We ran HISS on Ga on As's site next to a vacancy of As in zinc-blende GaAs [F-43m] (net spin 1 μB at charge -2 and 0 μB at charge -3, in a metastable form at charge -2) (remark: one charge is never the lowest (negative U); the same atoms are lower as another defect; such values missed their lab check) and found that its vertical photoluminescence energy for electron capture at charge -2 is 0.33 eV, its E_abs for electron photoemission to the conduction band from q = -3 (vertical) is 0.82 eV, its classical (Franck-Condon) emission energy for radiative hole capture at charge -3 is 0.89 eV and its vertical hole photoionization energy of the defect in charge state -2 is 1.39 eV.
We ran DD-r²SCAN on Rh on Hf's site in HfZrO4 [Pc] (net spin 1 μB at charge -2 and 0 μB at charge -3, in a metastable form at charge -2) (remark: the host also self-traps holes; such values missed their lab check) and found that its classical (Franck-Condon) emission energy for radiative hole capture at charge -3 is 2.93 eV and its vertical hole photoionization energy of the defect in charge state -2 is 5.33 eV.
We ran DD-r²SCAN on a H–S defect pair (Hᵢ–S_O) in baddeleyite-type hafnium dioxide (on the O site with 3 Hf neighbours at a mean 2.08 Å, net spin 1 μB at charge +2 and 0 μB at charge +1) (remark: it has rearranged away from the named sites; one charge is never the lowest (negative U); the host also self-traps holes; such values missed their lab check) and found that its classical (Franck-Condon) emission energy for radiative hole capture at charge +1 is 0.64 eV and its vertical hole photoionization energy of the defect in charge state +2 is 3.29 eV.
When an Al-site vacancy (V_Al) in θ-aluminium oxide (on the Al site with 4 O neighbours at a mean 1.77 Å, net spin 2 μB at charge -1 and 1 μB at charge -2, in a metastable form at charge -1) is calculated with DD-r²SCAN (remark: such values missed their lab check), the vertical photoluminescence energy for electron capture at charge -1 is 4.17 eV, the E_abs for electron photoemission to the conduction band from q = -2 (vertical) is 7.48 eV, the classical (Franck-Condon) emission energy for radiative hole capture at charge -2 is 1.17 eV and the vertical hole photoionization energy of the defect in charge state -1 is 4.48 eV.
We ran HSE on Sb on Y's site in cubic Y2O3 [Ia-3] (on the Y site with 6 O neighbours at a mean 2.28 Å, net spin 1 μB at charge -1 and 0 μB at charge -2) (remark: one charge is never the lowest (negative U); the host also self-traps holes; such energies were too low in their lab check) and found that its classical (Franck-Condon) emission energy for radiative hole capture at charge -2 is 3.14 eV and its vertical hole photoionization energy of the defect in charge state -1 is 5.39 eV.
We ran HISS on an Y-on-Ti substitution (Y_Ti) in rutile titania [P4₂/mnm, no. 136] (net spin 1 μB at charge 0 and 0 μB at charge -1) (remark: depends on the cell's size; such values missed their lab check) and found that its vertical photoluminescence energy for electron capture at charge 0 is 1.76 eV.
We ran HISS on a vanadium-on-Si substitution adjacent to a Cl-on-C substitution in 4H-carborundum (on the quasi-cubic site of C and the quasi-cubic site of Si, net spin 2 μB at charge +2 and 3 μB at charge +1) (remark: the spin is unsure; such values missed their lab check) and found that its vertical photoluminescence energy for electron capture at charge +2 is 0.66 eV, its E_abs for electron photoemission to the conduction band from q = +1 (vertical) is 1.85 eV, its classical (Franck-Condon) emission energy for radiative hole capture at charge +1 is 1.83 eV and its vertical hole photoionization energy of the defect in charge state +2 is 3.02 eV.
We ran DD-r²SCAN on B at an interstitial site (Bᵢ) in quartz (silicon dioxide) [P3₂21, no. 154] (net spin 1 μB at charge +2 and 0 μB at charge +1, in a metastable form at charge +2) (remark: one charge is never the lowest (negative U); such values missed their lab check) and found that its vertical photoluminescence energy for electron capture at charge +2 is 5.11 eV, its E_abs for electron photoemission to the conduction band from q = +1 (vertical) is 9.79 eV, its classical (Franck-Condon) emission energy for radiative hole capture at charge +1 is 0.79 eV and its vertical hole photoionization energy of the defect in charge state +2 is 5.48 eV.
We ran HSE on interstitial N in monoclinic ZrO2 [P21/c] (net spin 0 μB at charge -1 and 1 μB at charge -2) (remark: a lower electronic state was found; one charge is never the lowest (negative U); the host also self-traps holes; such energies were too low in their lab check) and found that its classical (Franck-Condon) emission energy for radiative hole capture at charge -2 is 1.29 eV.
We ran DD-r²SCAN on a C-on-O substitution (C_O) in hexagonal lanthanum(III) oxide (net spin 2 μB at charge +2 and 1 μB at charge +1) (remark: one charge is never the lowest (negative U); the host also self-traps holes; such values missed their lab check) and found that its classical (Franck-Condon) emission energy for radiative hole capture at charge +1 is 2.46 eV and its vertical hole photoionization energy of the defect in charge state +2 is 4.57 eV.
We ran HSE on a Si–Ge defect pair (Siᵢ–Ge_Si) in diamond cubic elemental silicon (net spin 1 μB at charge +1 and 0 μB at charge 0, in a metastable form at charge 0) (remark: one charge is never the lowest (negative U); it has rearranged away from the named sites; such energies were too low in their lab check) and found that its vertical photoluminescence energy for electron capture at charge +1 is 0.18 eV, its E_abs for electron photoemission to the conduction band from q = 0 (vertical) is 0.73 eV, its classical (Franck-Condon) emission energy for radiative hole capture at charge 0 is 0.41 eV and its vertical hole photoionization energy of the defect in charge state +1 is 0.96 eV.
We ran DD-r²SCAN on a Re-on-Ga substitution (Re_Ga) in β-gallia (on the Ga site with 6 O neighbours at a mean 2.00 Å, net spin 1 μB at charge +3 and 2 μB at charge +2) (remark: such values missed their lab check) and found that its vertical photoluminescence energy for electron capture at charge +3 is 2.90 eV and its E_abs for electron photoemission to the conduction band from q = +2 (vertical) is 5.05 eV.
When a N interstitial (Nᵢ) in wurtzite aluminium nitride [P6₃mc, no. 186] (net spin 1 μB at charge +2 and 2 μB at charge +1) is calculated with HISS (remark: such values missed their lab check), the vertical photoluminescence energy for electron capture at charge +2 is 3.96 eV and the vertical hole photoionization energy of the defect in charge state +2 is 2.66 eV.
We ran HISS on a substitutional Na atom (Na_C) in cubic diamond (carbon) (net spin 2 μB at charge -1 and 1 μB at charge -2) (remark: the spin is unsure; such values missed their lab check) and found that its vertical photoluminescence energy for electron capture at charge -1 is 1.37 eV, its E_abs for electron photoemission to the conduction band from q = -2 (vertical) is 1.70 eV, its classical (Franck-Condon) emission energy for radiative hole capture at charge -2 is 4.32 eV and its vertical hole photoionization energy of the defect in charge state -1 is 4.65 eV.